Calculations on interstitial H near the interface of SiO2 on Si0.75Ge0.25(110) strained to Si (0.4 Å into the amorphous SiO2 from interface 1, bonded to 1 Si at charge +1, bonded to 1 Si at charge -1) with HSE06 (remark: one site in one model; its rebonding leaves an atom further out short of a bond; this method missed its lab check) yield a Hubbard U of the defect level, U_eff, with q = 0 as the middle charge state of -1.05 eV.

With HSE06, we obtain for N on a lattice site neighboring N on a lattice site in diamond-cubic germanium (Fd-3m) (in its lowest form at each charge) a formation energy change ΔE_form of the defect in charge state 0 for a -1.5% hydrostatic change in cell volume of -275 meV, a formation energy change ΔE_form of the defect in charge state 0 for a +1.5% hydrostatic change in cell volume of 259 meV, a change in defect formation energy at -2% biaxial strain in the (001) plane, most favorable orientation, charge state 0 of -513 meV, a change in defect formation energy at +2% biaxial strain in the (001) plane, most favorable orientation, charge state 0 of 420 meV, a ΔE_form (-1% strain, uniaxial stress ∥ [110], q = 0, most stable orientation) of -221 meV and a ΔE_form (+1% strain, uniaxial stress ∥ [110], q = 0, most stable orientation) of 6 meV.

With ωB97M-V/SMD//B3LYP-D4, we obtain for the third activated complex of the reaction in which HF splits the silicon–germanium bond of SiF3-Ge(GeH3)3 (a cluster mimicking SiGe) in aqueous solution (3 further explicit waters, etchant at 1 mol/L, associative path; at this point: Si-O forms and H transfer) an IAO charge on the central Si atom of 2.11 e, an IAO partial charge of the leaving germanium atom of -0.33 e and a Wiberg bond index of the forming Si–O bond of 0.32.

With r2SCAN, we obtain for a V_N–2H complex near the Al2O3/Al0.25Ga0.75N(0001) interface (1.5 Å into the Al0.25Ga0.75N from interface 1, the Ga face, (0001), of Al0.25Ga0.75N against Al2O3) (remark: one site in one model; the defect moves or rebonds away from this site; its depth differs with its charge; not checked against measurements) a ΔE(passivation) with H2 molecules as the source or sink of atoms, for ε_F at midgap in Al0.25Ga0.75N (negative values exothermic) of 0.87 eV.

With HSE06 on r²SCAN geometries, we obtain for an In atom (bonded to 5 O; 3.15 Å from the defect) at interstitial H (charge -1; as a hydroxyl; nearest metals Ga at 2.6 Å, In at 2.6 Å, In at 2.6 Å, Ga at 3.1 Å and In at 3.2 Å) in indium gallium oxide (amorphous, 1 In per 1 Ga) (remark: such values missed their lab check, which had only other elements; a learned potential made the glass; it may ionize in a larger cell; metals trap two of the electrons, and in HSE06 such forms are almost never as stable as charge +1; includes a lasting rearrangement of the glass) a ¹¹⁵In C_Q of 235 MHz.

With rev-vdW-DF2, we obtain for gaseous Ga2(NiPr2)2H4 (from the crystal with space group C2/c, 2 formula units per primitive cell, hypothetical packing copied from the Al analogue) a harmonic wavenumber of the lowest-frequency vibrational mode of 9 cm⁻¹.

With r²SCAN+rVV10, we obtain for antipolar orthorhombic (Pbca) ZrO2 with Ga on 6.25% of the cation sites and compensating vacancies on 1.56% of the O sites (clamped to the polar phase's (111) plane at -1% biaxial strain, in its own lowest orientation, one quasi-random Zr30Ga2O63 cell) an effective coordination number (ECN) of Ga of 5.5, an average bond distance of Ga to its bonded neighbors of 2.012 Å, an effective coordination number (ECN) of Zr of 6.8, an average bond distance of Zr to its bonded neighbors of 2.139 Å, an effective coordination number (ECN) of O of 3.4 and an average bond distance of O to its bonded neighbors of 2.129 Å.

Calculations on a Ga atom (bonded to 4 O; 2.67 Å from the defect) at an O vacancy holding one H (charge +1; as H on metal; the missing O was bonded to 1 In and 2 Ga; nearest metals Ga at 1.7 Å, In at 2.2 Å, Ga at 2.8 Å, Ga at 3.0 Å and Ga at 3.3 Å) in indium gallium oxide (amorphous, 1 In per 5 Ga) with HSE06 on r²SCAN geometries (remark: such values missed their lab check; a learned potential made the glass; includes a lasting rearrangement of the glass) yield a ⁷¹Ga C_Q of 14.2 MHz.

Calculations on an F atom (bonded to 3 La of the surface) of reacted F2 (split into 2 × F (on La)) on hydroxylated hexagonal La2O3(0001), with 10.0 OH per nm² (coverage 0.83 per nm²) with r²SCAN+rVV10 (remark: one of several forms of this termination; the surface is metastable, as it has a lower form; other products may be lower) yield a shortest F–La bond length to the surface of 2.44 Å, a F-La bond length to surface (max) of 2.67 Å and a height h above the top non-H atom of the adsorbate-free slab of -0.7 Å.

With PBEsol ΔSCF on r²SCAN+rVV10 geometries, we obtain for a Ru atom (bonded to 7 C, and to N and Si of the surface) of intact adsorbed Ru(EtCp)2 on clean (0001) surface of β-Si3N4 (coverage 0.67 per nm²) (remark: not checked against measurements; the surface is metastable, as it has a lower form; partly dissociated, with a bond stretched by over 18%; less sure for a transition metal in a compound) a core-level Ru 3d5/2 binding-energy shift (relative to Ru bonded to 10 C in gaseous Ru(EtCp)2) of 0.88 eV.

With r2SCAN, we obtain for a Zn atom (bonded to 4 O; 3.41 Å from the defect) at an O vacancy holding two H (charge 0; as two H on metals; the missing O was bonded to 1 In and 3 Zn; nearest metals In at 2.0 Å, Zn at 2.1 Å, Zn at 2.1 Å, Zn at 2.3 Å and In at 3.3 Å) in indium zinc oxide (amorphous, 1 In per 3 Zn) (remark: not checked against measurements; a learned potential made the glass; with the core hole its sign may differ) a Zn 1s binding energy shift in the initial-state approximation, relative to the Zn mean in the pristine film of 0.17 eV and an initial-state Zn 1s core-level binding energy shift relative to the same atom in the defect-free structure of 0.03 eV.

With HSE06, we obtain for a P-for-Si substitution neighboring a N-for-O substitution in zircon-type hafnium silicate (charge -1, spin 1/2, about C1 symmetry, nucleus: O with 1 P at 1.55 Å and 2 Hf at 2.24 Å, 2.24 Å from the atom with the most spin) (remark: this charge is never the stable one) a smallest-magnitude principal value of the ¹⁷O hyperfine tensor of 5.86 MHz, a principal component of A(¹⁷O) with the second-largest magnitude of 8.76 MHz, a ¹⁷O principal hyperfine coupling constant (largest in magnitude) of 9.38 MHz and a core-polarization contribution to the ¹⁷O isotropic hyperfine coupling constant of -0.04 MHz.

With optB86b-vdW on r²SCAN geometries, we obtain for a Sn-for-N substitution in Ta4N5 (I4/m) (the lowest of the inequivalent sites, rich limits set by the pure elements or spontaneous vacancies, ignoring other compounds) (remark: not checked against measurements) a solution energy of Sn under Ta-rich conditions, relative to bulk Sn of 4.73 eV and a solution energy of Sn under N-rich conditions, relative to bulk Sn of 6.78 eV.

Calculations on diffusion of the Co vacancy along the Σ11 (113)[1-10] symmetric tilt grain boundary in fluorite CoSi2 with RPBE (remark: not checked against measurements; may depend on the cell's width) yield a migration energy barrier in the [33-2] direction of 2.98 eV, a minimum migration barrier over directions, relative to the bulk value of -0.58 eV and a migration barrier in the easiest direction minus the bulk's, plus the segregation energy of -2.08 eV.

Calculations on H in an interstitial position neighboring a Ta-for-Hf substitution in monoclinic hafnium oxide (P21/c) (charge 0) with r2SCAN (remark: such values missed their lab check) yield an initial-state O 1s core-level binding-energy shift relative to the perfect crystal (single atom 3.0 Å from the defect center, lower value of the 2 inequivalent sites at that distance) of -0.07 eV, an O 1s BE(defective) − BE(pristine), initial state only, 2-atom mean for the higher-valued of 2 kinds of site at 3.0 Å from the defect centre of 0.00 eV, an initial-state O 1s BE shift vs. pristine bulk (one atom, 3.5 Å from defect center) of 0.00 eV and an initial-state O 1s BE shift vs. pristine bulk (one atom, 4.4 Å from defect center) of 0.10 eV.

With transition-state theory with Eckart tunneling on ωB97M-V//ωB97X-D3(BJ), we obtain for the gas-phase abstraction SnCl4 + SiCl3 → SnCl3 + SiCl4 a log₁₀ of the second-order rate constant (cm³ molecule⁻¹ s⁻¹) in the infinite-pressure limit at 100 °C of -15.5, a log₁₀ of the second-order rate constant (cm³ molecule⁻¹ s⁻¹) in the infinite-pressure limit at 200 °C of -15.2, a log₁₀ of the second-order rate constant (cm³ molecule⁻¹ s⁻¹) in the infinite-pressure limit at 300 °C of -14.9 and a log₁₀ of the second-order rate constant (cm³ molecule⁻¹ s⁻¹) in the infinite-pressure limit at 400 °C of -14.8.

Calculations on a single Co adatom on Ta-substituted Cu(100) (Ta in 1/4 of the top layer) with r²SCAN+rVV10 (remark: the adatom is metastable, as it's lower once it enters or rearranges the surface; the adatom is partly embedded, or the surface buckles under it; the added element's arrangement is assumed) yield an adatom–surface-atom exchange energy of -0.185 eV.

With r²SCAN+rVV10, we obtain for the etch step (*Si)(*SiH)2Si• + NF3(g) → (*Si)(*SiH)2SiF + NF2(g) (the dangling bond taking F from NF3) on Si(110), with one H on each top Si atom (1.25 nm² cell) a length of the new silicon–fluorine bond in the reaction product of 1.62 Å.

Calculations on H in an interstitial position neighboring a S-for-N substitution in wurtzite gallium nitride (P63mc) (in its lowest form at each charge) with DD-r²SCAN (remark: the pair may not be bound; not checked against measurements) yield an E(0/2+) - E_VBM of 2.38 eV, a pressure derivative of the (+2/0) level position above the valence-band maximum of -3 meV/GPa and a shift per unit pressure of the (+2/0) trap depth measured from the conduction band edge, E_C − E_T of 41 meV/GPa.

With PBEsol on HSE06 geometries, we obtain for a Si-for-Ga substitution neighboring an O-for-As substitution in zinc-blende gallium arsenide (F-43m) (charge +1, spin 1/2, about C1 symmetry, nucleus: As with 4 Ga at 2.44 to 2.45 Å, 2.45 Å from the atom with the most spin) (remark: this charge is never the stable one; the isotropic part lacks core polarization; in a test radical the isotropic part was over 25% off the all-electron value) an isotropic part of the ⁷⁵As hyperfine interaction of 52.8 MHz and an axial component T of the As-75 hyperfine tensor (A∥ = a_iso + 2T) of 18.3 MHz.

With ωB97M-V/SMD//B3LYP-D4 with 12 explicit outer waters and a learned potential's vibrations, we obtain for the aqueous conversion of [TeO2(H3SiO4)(OH)3]²⁻ (octahedral, singlet, ligand bound by 1 O, protonated at O ×3) to [TeO(H2SiO4)(OH)4]²⁻ (octahedral, singlet, ligand bound by 1 O, protonated at O ×2) (balanced by liquid water; ligand, in any protonation state: silicate) (remark: not checked against measurements; unsure by about 10 kJ/mol) a standard free energy change ΔG° at 25 °C of 7.0 kJ mol⁻¹.

Calculations on a Zn atom (neighbours O at 1.92, 1.98, 2.05 and 2.17 Å; nearest metal Ga at 2.82 Å; 2.34 Å from the defect) at an O vacancy with one H 2.5 Å away (charge 0; as H on metal; the missing O was bonded to 1 Ga and 2 Zn; the metals nearest to the vacant site are Ga at 1.6 Å, Zn at 1.7 Å, Zn at 2.3 Å, Ga at 3.2 Å and Ga at 3.4 Å) in amorphous Ga-Zn oxide (Ga:Zn = 1:1) with r2SCAN (remark: not checked against measurements; a learned potential made the glass; the isotropic part lacks core polarization; this form is never the stable one in HSE06) yield an isotropic part of the ⁶⁷Zn hyperfine interaction of -4.1 MHz, a ⁶⁷Zn hyperfine principal value (smallest in magnitude) of -2.7 MHz, an intermediate-magnitude principal component of the zinc-67 hyperfine interaction of -4.7 MHz and a largest-magnitude principal value of the ⁶⁷Zn hyperfine tensor of -5.0 MHz.

Calculations on the reaction O-H* + SiH3(NiPr2) → O-SiH3* + HNiPr2 (first ligand exchange) on hydroxylated (111) surface of bixbyite-type In2O3, bearing 3.4 bridging OH groups per square nanometre (1.78 nm² cell) with r²SCAN+rVV10 yield a ZPE correction to the adsorption energy of the unreacted adsorbed state of 0.04 eV and a zero-point correction to ΔE_rxn, from the separated reactants to the separated products of 0.05 eV.

Calculations on an In atom (neighbours O at 2.06, 2.06, 2.07 and 2.07 Å; nearest metal Zn at 3.03 Å; 2.27 Å from the defect) at an O vacancy (charge +1; the missing O was bonded to 2 In and 2 Zn; nearest metals Zn at 2.1 Å, In at 2.1 Å, Zn at 2.2 Å, In at 2.3 Å and Ga at 3.7 Å) in a-In–Ga–Zn–O with cation ratio In:Ga:Zn = 5:1:6 with r2SCAN (remark: a learned potential made the glass; the structure isn't a minimum in HSE06; it may ionize in a larger cell; this form is never the stable one in HSE06) yield a N_s↑ − N_s↓ in the atom's PAW sphere of 0.010 electrons, a p component of the local spin magnetization in the PAW sphere of 0.003 electrons and a l = 2 spin population in the atom's PAW augmentation sphere of 0.003 electrons.

Calculations on an O atom (bonded to 3 In and 1 Ga at 2.00 to 2.32 Å) in amorphous In-Ga-Zn oxide (In:Ga:Zn = 3:1:1) (defect-free, quenched sample 6) with r2SCAN (remark: such values missed their lab check; a learned potential made the glass) yield a ¹⁷O quadrupole coupling constant (C_Q) of 2.38 MHz and a quadrupolar asymmetry parameter η_Q of 0.17.

Calculations on Re diffusion along the Σ7 (21-30)[0001] symmetric tilt grain boundary in hcp Ru with r2SCAN (remark: this method missed its lab check) yield an E_seg relative to the most stable bulk Ru site (negative = bound) of -0.15 eV.

Calculations on He in an interstitial position in fcc nickel (in the lowest form on its migration path) with PBEsol (remark: the same calculation in RPBE missed its lab check) yield an Ω_rel of 7.1 Å³.

With PBEsol, we obtain for Co migration by the interstitial mechanism in 3C-SiC (F-43m) (path: the lowest for long-range travel, charge +1) (remark: not checked against measurements) a lowest principal value of the migration dipole tensor, P_saddle − ⟨P_ground⟩ with the ground state averaged over its orientations (positive when it dilates the lattice) of -4.4 eV, a middle principal value of the elastic dipole difference between the transition state and the orientational average of the ground state, positive for expansion of 4.9 eV and a ΔP_max, largest principal elastic dipole of the transition state after subtracting the orientation-averaged ground-state dipole (positive for dilatation of the crystal) of 15.0 eV.

With r2SCAN, we obtain for a missing Al atom neighboring a Zn-for-Al substitution in α-alumina (in its lowest form at each charge) (remark: the supercell may bias an open shell's anisotropy; not checked against measurements) a lowest principal elastic dipole moment at charge -2 and E_F = E_v (positive sign: defect expands the lattice) of 3.5 eV, a second-largest principal value of the elastic dipole tensor P_ij at q = -2 with the Fermi level at the valence band edge (positive sign for expansion) of 18.4 eV and a maximum eigenvalue of the elastic dipole tensor P_ij for q = -2 and E_F = E_VBM (positive = expansive) of 19.9 eV.

Calculations on an O atom (bonded to 1 In and 3 Zn; 3.05 Å from the defect) at an O vacancy holding two H (charge +2; as one H on metal and a hydroxyl; the missing O was bonded to 1 In, 1 Ga and 2 Zn; nearest metals Ga at 1.9 Å, Zn at 2.0 Å, In at 2.6 Å, Ga at 3.3 Å and Zn at 3.5 Å) in a-In–Ga–Zn–O with cation ratio In:Ga:Zn = 1:1:4 with LAK on r²SCAN geometries (remark: such values missed their lab check; a learned potential made the glass; the structure isn't a minimum in HSE06) yield a ¹⁷O quadrupole coupling constant (C_Q) of 2.78 MHz.

Calculations on an O atom (bonded to 2 In, 1 Ga and 1 Zn; 3.83 Å from the defect) at interstitial H (charge -1; as H on metal; nearest metals Zn at 1.6 Å, In at 1.9 Å, Zn at 2.4 Å, Zn at 2.5 Å and Ga at 2.9 Å) in amorphous In-Ga-Zn oxide (In:Ga:Zn = 2:1:3) with r2SCAN (remark: not checked against measurements; a learned potential made the glass; usually not the lowest form at this charge; without the cell's charged background, about 0.2 eV higher per unit of positive charge; with the core hole its sign may differ) yield an O 1s binding energy shift in the initial-state approximation, relative to the O mean in the pristine film of -0.64 eV and an initial-state O 1s core-level binding energy shift relative to the same atom in the defect-free structure of -0.13 eV.

Calculations on Si on Hf's site next to W on Hf's site in HfZrO4 (Pc) (polar orthorhombic phase, Hf and Zr in alternate (001) planes, charge 0, spin 1, about C1 symmetry, nucleus: O with 1 W at 1.97 Å and 2 Zr at 2.01 to 2.11 Å, 1.97 Å from the atom with the most spin) with HSE06 yield an integrated p spin density inside the atomic PAW sphere of 0.018 electrons.